Calculated properties

At the r2SCAN+rVV10 level, PtInSn (F-43m) shows a bulk modulus of 114 GPa.

At the HSE06 level, Tl2WO6 (Pbcn) shows a total magnetic moment per atom of 0.00 Bohr magnetons per atom.

According to r²SCAN, a (113) slab of Er2RhSi3 (Fddd) has a work function of 3.56 eV.

According to HSE06, V2W10O33 (P-1) has a calculated electronic band gap of 0.00 eV.

According to HSE06, Y2MgNSe2F (P21/m) has a calculated minimum vertical gap between the valence and conduction bands of 3.40 eV.

At the r2SCAN+rVV10 level, KTi3Sb4Te (P6/mmm) shows a mean atomic volume of 27.6 Å^3/atom.

At the r²SCAN level, a (221) slab of B2 ZrCo shows a surface energy of 2.21 J m⁻².

According to r²SCAN, PbAl12O19 (P63/mmc) has a mean atomic volume of 9.2 Å^3/atom.

According to r2SCAN+rVV10, MgSi4C4O (P3m1) has a calculated electronic band gap of 1.90 eV.

At the r2SCAN+rVV10 level, a (110) slab of MgZn2Cl6 (C2/c) shows a surface energy of 0.25 J m⁻².

According to r²SCAN, Mg2TiSnO6 (R3) has a modulus of elasticity in shear of 86 GPa and a tensile modulus of 220 GPa.

According to r²SCAN, NbFeRuAl (F-43m) has a total magnetic moment per atom of 0.00 Bohr magnetons per atom.

At the r2SCAN+D4 level, Sc6VTe7I7 (R32) shows a formation energy per atom of -1.28 eV per atom.

At the r²SCAN level, La2Zr2O5SeS (Cmcm) shows a bulk modulus of 118 GPa.

At the r²SCAN level, the (105) surface of Ac3GeSe2 (Immm) shows a work function of 2.45 eV.

According to r2SCAN+rVV10, Si9Se2 (P-4m2) has a calculated density of 2.87 g/cc, an E_hull (compound itself excluded from the hull) of 53 meV per atom and an energy of cohesion of 4.52 eV per atom.

At the r2SCAN+U level, Co2Sc3AlO8 (P4332) shows a mean atomic volume of 11.3 Å^3/atom.

According to r2SCAN+rVV10, GaAl2Te3 (C2/m) has a formation energy per atom of -0.44 eV per atom.

According to r2SCAN+rVV10 with independent particles and HSE06's gap, at 589 nm, K5LiIn2NHS5 (P1) (gap: HSE06, wavelength: 589, thickness: 500) has a refractive index at 589 nm (for photon energies below the direct gap) of 2.00 and a Δn at 589 nm (for hν < direct E_g) of 0.056.

According to HSE06, ilmenite NaSbO3 (R-3) has a calculated minimum vertical gap between the valence and conduction bands of 4.94 eV, a calculated E_g (with SOC) of 4.76 eV, a calculated density of 4.90 g/cc and an E_hull (compound itself excluded from the hull) of -102 meV per atom. Measurements on NaSbO3 (R-3) find a band gap of 3.6 eV (ilmenite) and a density of 4.82 g/cm³ (brizziite, specific gravity).

According to GGA-PBEsol, PbZn6Pd7F42 (R-3) has a mean atomic volume of 12.7 Å^3/atom.

According to r²SCAN, Nb3ReOs (R-3m) has a calculated density of 13.29 g/cc, an E_hull (compound itself excluded from the hull) of 2 meV per atom, an energy of cohesion of 7.31 eV per atom and a N(E_F) of 0.27 per eV per atom.

At the r²SCAN level, a (134) slab of Ca2NiSi3 (Fddd) (without spin polarization) shows a work function of 3.71 eV.

At the HSE06 level, GaSnSbO6 (Pnc2) shows a calculated minimum vertical gap between the valence and conduction bands of 3.32 eV.

According to the Bethe-Salpeter equation (on r2SCAN's bands), Li3Cu(C6H4O3N)4·4H2O (P1) has an E_b^BSE (lowest singlet exciton) of 1.397 eV, an energy of the first bright exciton relative to the lowest singlet exciton of 408 meV, an energy of the first non-dark singlet exciton relative to the lowest singlet of 96 meV, a total oscillator strength f_tot of the first bright exciton of 0.12 per nm³, a first bright exciton's oscillator strength in its most strongly absorbed polarisation of 0.4 per nm³ and an energy of the lowest singlet exciton relative to the lowest triplet of 217.1 meV.

At the r²SCAN level, Nd2O2(CO3) (Cmcm) shows a modulus of elasticity in shear of 51 GPa and a tensile modulus of 135 GPa.

At the HSEsol level, Hg8Cd7PdO16 (P21/c) shows a total magnetic moment per atom of 0.00 Bohr magnetons per atom.

At the r²SCAN level, Pr2IrAg (P4/mmm) (remark: 4f moments left out) shows a total magnetic moment per atom of 0.00 Bohr magnetons per atom.

According to r2SCAN+rVV10, BiIn2O3F3 (Pnma) has a formation energy per atom of -2.19 eV per atom.

At the r2SCAN, Reuss's bound at 300 K level, Ta4BeSi3As4 (P-42m) shows a r2SCAN Reuss-averaged bulk modulus at 300 K of 161.7 GPa.

According to r²SCAN, KNbTeO6 (P41) has a total magnetic moment per atom of 0.00 Bohr magnetons per atom.

At the r2SCAN+U+rVV10 level, Ba3Fe2O5Br2 (I213) shows an average surface energy of the equilibrium crystal shape of 0.77 J m⁻², a percentage area of the main crystallographic form in the equilibrium habit of 58 %, a flatness of the equilibrium crystal habit of 1, an equilibrium crystal shape (ECS) elongation of 1, an ECS sphericity of 0.95 and an E_form (5 nm NP) of -2.324 eV per atom.